First-principles data

When Sc₂PtZn in Fm3̄m is calculated with DFT (PBEsol), the formation energy is -0.8 eV/atom.
We ran r2SCAN meta-GGA on HfZrSnGeO₈ in Pmmm (remark: doubtful: it includes the strain energy of another functional's geometry) and found that its formation energy is -2.8 eV/atom.
We ran r²SCAN+D4 on MgO in F4̄3m (remark: doubtful: it includes the strain energy of another functional's geometry) and found that its formation energy is -2.9 eV/atom. Experiment gives MgO (Fm-3m) a formation enthalpy of -602 kJ/mol (298 K).
We ran DFT-LDA on CsRbScInF₆ in F4̄3m (remark: doubtful: it includes the strain energy of another functional's geometry) and found that its formation energy is -3.2 eV/atom.
We ran DFT (PBEsol) on Ta₂W₂GeSi₇ in Cm and found that its formation energy is -0.4 eV/atom.
We ran DFT (PBE) on a freestanding sheet of Nb₃SnSe₅S₃ (remark: doubtful: it includes the strain energy of another functional's geometry) and found that its formation energy is -0.7 eV/atom.
We ran DFT (PBEsol) on orthorhombic RuB₂ and found that its formation energy is -0.3 eV/atom.
When Nb5Te4 in I4/m is calculated with PW91 (remark: doubtful: it includes the strain energy of another functional's geometry), the formation energy is -0.3 eV/atom.